DFT results

Calculations on NbCo2Cu (Fm-3m, no. 225) (+1.5% equibiaxial strain in (001), other strain components zero) with hybrid DFT (HSE06) yield a D(E) averaged from about 0.2 eV below to about 0.2 eV above EF of 0.169 states/eV per atom, a ⟨vF⟩ of 3.683 10⁵ m/s, a ΔE vs. the undeformed cell of 8.095 meV/atom and a ⟨σ∥⟩ (tension positive) of 6.853 GPa. With MACE-MPA-0 (machine-learned potential), we obtain for TeSe3O (P1, no. 1) ((010) biaxial strain, ε = -1%) (remark: without LO-TO splitting) a maximum zone-center phonon frequency (no LO-TO splitting) of 524 cm-1. Calculations on K2PF5 (I4mm) with SevenNet-l3i5 (machine-learned potential) yield a formation enthalpy of -2.58 eV per atom. Calculations on Cu3Au-type MnNi3 ((001) biaxial strain, ε = +1.6%) with MACE-MPA-0 (machine-learned potential) yield a ΔE vs. the undeformed cell of 4.884 meV/atom and a ⟨σ∥⟩ (tension positive) of 4.106 GPa.